Formula	Space group	Method	D(E_F) [per eV per atom]
Y3Pt2Ga4	C2/m	r2SCAN meta-GGA	0.29
ZrIrGe	Pnma	r2SCAN meta-GGA	0.58
La4Si4I3	#12	r2SCAN+rVV10	0.27
CsK2Ag2Cl7	I4/mmm	r2SCAN+rVV10	0.19